Computed values

- Ge2Si9C (Cm), Ga-for-Si substitution (site 3 of 5), site fraction 1/36: BEEF-vdW (remark: doubtful: the k-points may have missed a band edge, or a crossing of bands) theoretical widest gap near the Fermi level 0.477 eV
- HfCu4Al (F-43m), Ni substituting for Cu, 1 in 16: PBEsol density of states within about 0.4 eV of the Fermi level 0.396 states/eV per atom
- (11-20)-oriented SnAuHf4N2 surface (P-6m2), film 6.5 angstroms in thickness: PBEsol work function 3.7 eV
- (0 1 0)-oriented CuYSTe surface (P21/c), film 11.0 angstroms in thickness: HISS+SOC ionization energy 5.8 eV
- (1 0 0)-oriented In8Ag surface (I4/mmm), film 9.8 angstroms in thickness: PBEsol work function 3.9 eV
- Sc5Ag4Zn (P4/mmm), (101) surface, 13.2 Å film: r2SCAN work function 3.5 eV
- Pd2Pt7Ba3 (C2/m), neutral interstitial Ba, relative to the pure elements, supercell of 36 atoms: PET-OMat-S (machine-learned potential) (remark: doubtful: a label or description may not fit the structure that was computed) formation energy 3.9 eV
- Mg3Al2Se6 (R3), neutral Al interstitial, 33-atom cell: HSE06 (remark: doubtful: a missing or small moment may come from starting with too little spin, or none) theoretical widest gap near the Fermi level 1.433 eV, theoretical gap between filled and empty levels 0.000 eV, net spin moment of the cell 0.000 μB, largest spin moment on one atom 0.000 μB